Calculated properties

We ran r²SCAN on Y5BiS4 in C2/m and found that its theoretical band gap with spin-orbit coupling is 0.00 eV.